Compound  Space group  Method  Result
Sc3In3ZrSe8  R-3m  r²SCAN+rVV10  average Bader volume of Sc 10.8 Å^3; average Bader volume of In 27.2 Å^3; average Bader volume of Zr 13.5 Å^3; average Bader volume of Se 32.5 Å^3
Os<sub>4</sub>ThP<sub>12</sub>  Im-3  r2SCAN meta-GGA  average Bader volume of Th 19.7 Å^3; average Bader volume of Os 16.2 Å^3; average Bader volume of P 15.1 Å^3